Calculated properties

With HSE06 hybrid DFT, we obtain for a slab model of the (110) surface of CaLa<sub>4</sub>Au<sub>5</sub> (around 10 Å thick, {110} surface in the parent cubic setting, substitutional Li on the outermost Ca sites) a calculated electronic band gap of 0.00 eV.
Calculations on the (11-20) surface of SrIrZn2 in R-3m (8.6 Å film) with r2SCAN meta-GGA yield an average DOS within approximately ±0.2 eV of the Fermi level of 0.375 states/eV per atom.
Calculations on RbKMoCl<sub>4</sub>Br<sub>2</sub> in C2 with r2SCAN meta-GGA (remark: doubtful: the cell and its end members may not have kept one structure) yield an excess enthalpy over a mechanical mixture of C2/m K<sub>2</sub>MoCl<sub>4</sub>Br<sub>2</sub> and C2/m Rb<sub>2</sub>MoCl<sub>4</sub>Br<sub>2</sub> of 1.621 meV/atom.
Calculations on Pd<sub>5</sub>Au<sub>4</sub>Ag<sub>2</sub> in P-1 with EAM (force field) yield an atomic volume of 15.9 A^3/atom.
With DFT-LDA, we obtain for Pd<sub>2</sub>B in Pnnm an average DOS within approximately ±0.4 eV of the Fermi level of 0.265 states/eV per atom.
Calculations on CdHg<sub>2</sub>Zn<sub>2</sub>Te<sub>5</sub> in C2 with DFT (PBEsol) yield a lowest q = 0 optical phonon frequency ν<sub>opt</sub> (minus sign if imaginary) of 30.17 1/cm.
Calculations on a substitutional Nb impurity at the Ta site (Nb<sub>Ta</sub>) (site 1 of 3) in Ta<sub>3</sub>Si<sub>5</sub>C<sub>8</sub> in P3m1 (with 16.7% niobium) with DFT (PBEsol) yield an average DOS within approximately ±0.4 eV of the Fermi level of 0.321 states/eV per atom.
With HSE06 hybrid DFT, we obtain for O substituting for Se in Zn4SSeTe2 in I-4 (1 in 4) a calculated width of the largest electronic gap close to E<sub>F</sub> of 1.869 eV and a calculated HOMO-LUMO energy gap ΔE<sub>HL</sub> of 1.869 eV.
With r2SCAN meta-GGA, we obtain for a neutral Pd vacancy (next to 2 Mg, 8 Pd and 2 Pt) in Mg2Pt3Pd8 in P-1 (26-atom cell) an average DOS within approximately ±0.4 eV of the Fermi level of 0.972 states/eV per atom.
Calculations on a substitutional Y impurity at the Sc site (Y<sub>Sc</sub>) in Ba<sub>3</sub>Sc<sub>2</sub>ZrO<sub>9</sub> in P-3m1 (sublattice concentration 1/4) with SevenNet-0 (machine-learned potential) yield a ΔE<sub>sub</sub> of 0.49 eV.
With HISS, we obtain for a (100)-oriented surface of Zr<sub>2</sub>TiSi<sub>2</sub> in P4/mbm (t<sub>film</sub> = 6.8 Å) (remark: doubtful: it includes the strain energy of another functional's geometry) an E<sub>surf</sub> of 2.62 J m-2.
With OFR2, we obtain for PdSn<sub>6</sub>Bi<sub>2</sub> in P31m an average DOS within approximately ±0.4 eV of the Fermi level of 0.451 states/eV per atom.
With DFT (PBEsol), we obtain for a (010)-oriented surface of MgZr<sub>3</sub>Pt<sub>2</sub>PdAl<sub>2</sub> in Amm2 (t<sub>film</sub> = 6.2 Å) a workfunction of 3.78 eV.
Calculations on a (0001)-oriented surface of Pt<sub>2</sub>Cu in P6<sub>3</sub>/mmc (t<sub>film</sub> = 6.6 Å) with PBEsol+SOC (remark: doubtful: it includes the strain energy of another functional's geometry) yield an E<sub>surf</sub> of 1.34 J m-2.
With PET-OMat-S (machine-learned potential), we obtain for Ir<sub>3</sub>Rh<sub>3</sub>Co<sub>10</sub> in C2 a transverse elastic wave velocity in the polycrystal of 2.950 km s⁻¹ and a θ<sub>D</sub> from elastic constants of 418.1 K.
With DFT (PBEsol), we obtain for Ti4TaAl5 in P4/mmm an average DOS within approximately ±0.2 eV of the Fermi level of 0.812 states/eV per atom.